Formula; Symmetry; Case; Method; Plasma energy of the free electrons [eV]
Os2ZrMg; Fm-3m; -; r2SCAN+rVV10, from the optical spectrum; 5.84
GaSrSi; P-6m2; -; r2SCAN, from the optical spectrum; 4.11
Y3C; C2/m; wavelength: 633, thickness: 10; r2SCAN+rVV10, from the optical spectrum; 2.16
Ni2AcAs2; I4/mmm; -; r2SCAN, from the optical spectrum; 4.40
Mg2BC; P63/mmc; -; r2SCAN+rVV10, from the optical spectrum; 7.42
IrKB; P4/nmm; wavelength: 633, thickness: 10; PBEsol, from the optical spectrum; 3.27
Heusler LiPd2Ge; Fm-3m; -; r2SCAN, from the optical spectrum; 7.23
Hg2SrBa2; I4/mmm; -; r2SCAN+rVV10, from the optical spectrum; 3.38
Al2Pt2Ba; P4/nmm; -; r2SCAN, from the optical spectrum; 4.76
Zr5Li2Se8; C2/m; -; r2SCAN, from the optical spectrum; 3.50
LiIn3; I4/mmm; -; r2SCAN, from the optical spectrum; 8.19
Chevrel-phase Mo6YS8; -; -; r2SCAN, from the optical spectrum; 1.48
Ba2As; R-3m; -; r2SCAN+rVV10, from the optical spectrum; 1.90
HfSn2; P6222; wavelength: 633, thickness: 10; r2SCAN, from the optical spectrum; 4.68
Li15Cu8Sn6; R-3m; -; r2SCAN, from the optical spectrum; 4.69
Tc3ThC; Pm-3m; wavelength: 633, thickness: 10; PBEsol, from the optical spectrum; 5.78
Be2CaNaAs4; P4mm; -; r2SCAN+rVV10, from the optical spectrum; 5.63
SrCd4; I4/mmm; -; r2SCAN, from the optical spectrum; 6.32
IrYBa2O6; Fm-3m; -; r2SCAN, from the optical spectrum; 1.86
In2MgLi; Pmm2; -; r2SCAN, from the optical spectrum; 7.05
SnCuY; P63mc; -; r2SCAN, from the optical spectrum; 1.93
Ga6CaBa2; P6/mmm; -; r2SCAN, from the optical spectrum; 2.90
InPd5As; P4/mmm; wavelength: 633, thickness: 10; r2SCAN, from the optical spectrum; 3.29
NaLiIn2; F-43m; wavelength: 633, thickness: 10; PBE, from the optical spectrum; 3.82
Hf2BCl2; R-3m; wavelength: 633, thickness: 10; r2SCAN+rVV10, from the optical spectrum; 4.01
Ti2O3F; P4/mmm; wavelength: 633, thickness: 10; PBEsol, from the optical spectrum; 4.13
NiMgB; Pnma; wavelength: 250, thickness: 10; PBEsol, from the optical spectrum; 3.71
AuLi2; Fm-3m; -; r2SCAN, from the optical spectrum; 5.27
Rh2Ti; Pnma; wavelength: 633, thickness: 10; r2SCAN, from the optical spectrum; 2.37
AlTi2O5; Cmcm; -; r2SCAN, from the optical spectrum; 1.54
In2ZnLi2; P4/m; wavelength: 300, thickness: 10; r2SCAN, from the optical spectrum; 7.26
Al3CuPd4; Im-3m; wavelength: 633, thickness: 10; PBEsol, from the optical spectrum; 6.29